DFT results

Calculations on a Ga atom (bonded to 4 O at 1.82 to 1.86 Å) in amorphous ternary oxide containing indium and gallium in a mole ratio of 2 to 1 (defect-free, melt-quenched sample 6) with LAK on r2SCAN geometries (remark: such values missed their lab check; a learned potential made the glass; the sign means little, as η is near 1) yield a C_Q (e²qQ/h) of ⁷¹Ga of -4.5 MHz.

Calculations on a Ga atom (bonded to 4 O; 3.24 Å from the defect) at interstitial H (charge -1; as a hydroxyl; nearest metals Ga at 2.3 Å, Ga at 2.6 Å, Ga at 2.7 Å, Zn at 3.0 Å and Ga at 3.2 Å) in amorphous ternary oxide containing gallium and zinc in a mole ratio of 5 to 1 with HSE06 on r2SCAN geometries (remark: such values missed their lab check; a learned potential made the glass; metals trap two of the electrons; includes a lasting rearrangement of the glass) yield a C_Q (e²qQ/h) of ⁷¹Ga of 21.0 MHz.

With r2SCAN, we obtain for a Ga atom (neighbours O at 1.84, 1.93, 1.96 and 1.98 Å; H at 1.71 Å; nearest metal Ga at 2.66 Å; 1.71 Å from the defect) at interstitial H (charge -1; as H on metal; nearest metals Ga at 1.7 Å, Ga at 1.8 Å, Ga at 2.7 Å, Ga at 3.2 Å and Ga at 3.2 Å) in amorphous ternary oxide containing indium and gallium in a mole ratio of 1 to 5 (remark: such values missed their lab check; a learned potential made the glass; usually not the lowest form at this charge) a C_Q (e²qQ/h) of ⁷¹Ga of -25.1 MHz and an EFG asymmetry parameter η of 0.89.

Calculations on a Ga atom (bonded to 5 O at 1.87 to 2.14 Å) in amorphous InGaZnO4 (cooled at 3 K/ps) (defect-free, quenched sample 6) with r2SCAN with semicore states (remark: such values missed their lab check; a learned potential made the glass) yield a C_Q (e²qQ/h) of ⁷¹Ga of -19.0 MHz.

Calculations on a Ga atom (bonded to 4 O; 3.96 Å from the defect) at interstitial H (charge -1; as H on metal; nearest metals Ga at 1.6 Å, Zn at 1.8 Å, Ga at 3.0 Å, Ga at 3.1 Å and Ga at 3.2 Å) in amorphous ternary oxide containing gallium and zinc in a mole ratio of 2 to 1 with HSE06 on r2SCAN geometries (remark: such values missed their lab check; a learned potential made the glass; usually not the lowest form at this charge; includes a lasting rearrangement of the glass) yield a C_Q (e²qQ/h) of ⁷¹Ga of 18.3 MHz.

Calculations on a Ga atom (bonded to 5 O and 1 H; to 4 O without the defect; 1.80 Å from the defect) at interstitial H (charge -1; as H on metal; nearest metals Ga at 1.7 Å, Ga at 1.8 Å, Ga at 2.6 Å, Ga at 2.9 Å and Ga at 3.2 Å) in amorphous Ga2O3 (a-Ga2O3) with LAK on r2SCAN geometries (remark: such values missed their lab check; a learned potential made the glass; usually not the lowest form at this charge) yield a C_Q (e²qQ/h) of ⁷¹Ga of -11.3 MHz.

With LAK on r2SCAN geometries, we obtain for a Ga atom (bonded to 4 O; 3.08 Å from the defect) at an O vacancy holding two H (charge 0; as two H on metals; the missing O was bonded to 2 In and 2 Ga; nearest metals Ga at 2.2 Å, In at 2.3 Å, In at 2.4 Å, Ga at 2.5 Å and In at 3.4 Å) in amorphous In-Ga-Zn oxide (In:Ga:Zn = 2:3:1) (remark: such values missed their lab check; a learned potential made the glass) a C_Q (e²qQ/h) of ⁷¹Ga of 13.0 MHz.

With LAK on r2SCAN geometries, we obtain for a Ga atom (bonded to 4 O; 3.26 Å from the defect) at interstitial H (charge +1; as a hydroxyl; nearest metals Ga at 2.3 Å, Ga at 2.6 Å, In at 2.7 Å, Zn at 3.0 Å and Ga at 3.2 Å) in amorphous indium gallium zinc oxide with an atomic ratio of In:Ga:Zn = 1:4:1 (remark: such values missed their lab check; a learned potential made the glass) a C_Q (e²qQ/h) of ⁷¹Ga of 12.1 MHz.

With LAK on r2SCAN geometries, we obtain for a Ga atom (bonded to 4 O; 3.87 Å from the defect) at an O vacancy holding one H (charge +1; as H on metal; the missing O was bonded to 1 Ga and 2 Zn; nearest metals Zn at 1.6 Å, Zn at 1.9 Å, Ga at 2.8 Å, Ga at 3.2 Å and Ga at 3.4 Å) in amorphous ternary oxide containing gallium and zinc in a mole ratio of 1 to 1 (remark: such values missed their lab check; a learned potential made the glass; includes a lasting rearrangement of the glass) a C_Q (e²qQ/h) of ⁷¹Ga of 12.7 MHz.

With LAK on r2SCAN geometries, we obtain for a Ga atom (bonded to 5 O at 1.90 to 2.04 Å) in amorphous ternary oxide containing indium and gallium in a mole ratio of 1 to 1 (defect-free, melt-quenched sample 5) (remark: such values missed their lab check; a learned potential made the glass) a C_Q (e²qQ/h) of ⁷¹Ga of 14.3 MHz.

With r2SCAN, we obtain for a Ga atom (bonded to 4 O; 2.84 Å from the defect) at interstitial H (charge -1; as H on metal; nearest metals Ga at 1.6 Å, Ga at 1.8 Å, Ga at 2.8 Å, In at 3.0 Å and Ga at 3.2 Å) in amorphous In-Ga-Zn oxide (In:Ga:Zn = 1:2:1) (remark: such values missed their lab check; a learned potential made the glass; usually not the lowest form at this charge) a C_Q (e²qQ/h) of ⁷¹Ga of -17.8 MHz and an EFG asymmetry parameter η of 0.69.

Calculations on a Ga atom (bonded to 4 O; 2.90 Å from the defect) at an O vacancy holding two H (charge +2; as one H on metal and a hydroxyl; the missing O was bonded to 3 In and 1 Zn; nearest metals In at 2.1 Å, In at 2.1 Å, Zn at 2.5 Å, In at 2.6 Å and Zn at 3.2 Å) in amorphous In-Ga-Zn oxide (In:Ga:Zn = 2:1:3) with r2SCAN (remark: such values missed their lab check; a learned potential made the glass) yield a C_Q (e²qQ/h) of ⁷¹Ga of 15.9 MHz and an EFG asymmetry parameter η of 0.76.

With r2SCAN, we obtain for a Ga atom (bonded to 5 O; to 4 O without the defect; 3.72 Å from the defect) at an O vacancy with one H 2.3 Å away (charge -1; as H on metal; the missing O was bonded to 1 In and 3 Ga; the metals nearest to the vacant site are Ga at 1.6 Å, Ga at 1.7 Å, Ga at 2.3 Å, In at 2.7 Å and Ga at 3.3 Å) in amorphous ternary oxide containing indium and gallium in a mole ratio of 1 to 2 (remark: such values missed their lab check; a learned potential made the glass; metals trap two of the electrons, and in HSE06 such forms are almost never as stable as charge +1) a C_Q (e²qQ/h) of ⁷¹Ga of -7.1 MHz and an EFG asymmetry parameter η of 0.31.

Calculations on a Ga atom (bonded to 5 O; 3.21 Å from the defect) at an O vacancy holding two H (charge +2; as one H on metal and a hydroxyl; the missing O was bonded to 2 In, 1 Ga and 1 Zn; nearest metals Zn at 1.8 Å, Ga at 1.9 Å, In at 2.8 Å, In at 2.8 Å and In at 3.2 Å) in amorphous indium gallium zinc oxide with an atomic ratio of In:Ga:Zn = 3:2:1 with HSE06 on r2SCAN geometries (remark: such values missed their lab check; a learned potential made the glass) yield a C_Q (e²qQ/h) of ⁷¹Ga of -30.3 MHz.

With r2SCAN with semicore states, we obtain for a Ga atom (bonded to 4 O at 1.82 to 1.85 Å) in amorphous In-Ga-Zn oxide (In:Ga:Zn = 1:1:2) (defect-free, quenched sample 8) (remark: such values missed their lab check; a learned potential made the glass) a C_Q (e²qQ/h) of ⁷¹Ga of -9.4 MHz.

Calculations on a Ga atom (bonded to 4 O; 2.93 Å from the defect) at interstitial H (charge -1; as a hydroxyl; nearest metals Zn at 2.4 Å, Ga at 2.4 Å, In at 2.7 Å, Zn at 2.8 Å and Zn at 2.8 Å) in amorphous indium gallium zinc oxide with an atomic ratio of In:Ga:Zn = 1:3:2 with LAK on r2SCAN geometries (remark: such values missed their lab check; a learned potential made the glass; metals trap two of the electrons, and in HSE06 such forms are almost never as stable as charge +1; the sign means little, as η is near 1) yield a C_Q (e²qQ/h) of ⁷¹Ga of -15.3 MHz.